At the DFT-HSE06 level, Hf2 In1 Zn3 (Fmmm) shows a DOS near E_F (about ±0.4 eV) of 0.367 states/eV per atom.